compound & space group & functional & mean carrier speed at the Fermi energy [10⁵ m/s] \\
\hline
L12 Pt3Ag & Pm-3m & MN12-L & 4.490 \\